Simulation summary

4H-SiC [P63mc], Sc on Si's site next to interstitial C, 4H polytype, charge 0, spin 1/2, on the quasi-cubic site of Si, about Cs symmetry, nucleus: C with 1 C at 1.29 Å, 2 Si at 1.86 Å and 1 Sc at 2.34 Å, with the most spin
functional: DD-PBE0 on HSE06 geometries
isotropic ¹³C hyperfine coupling constant: 39.0 MHz
axial component b of the carbon-13 hyperfine tensor (A∥ = a + 2b): 29.1 MHz
local spin population from Voronoi analysis: 0.320 electrons